{"formula": "Na2ZrGe2O7", "sg": "P-1", "xc": "r2SCAN meta-GGA", "formation energy per atom [eV per atom]": -2.38}
{"formula": "BaSrBiSbO6", "sg": "R3", "xc": "HSE06 hybrid DFT", "average volume per atom [Å^3/atom]": 15.2}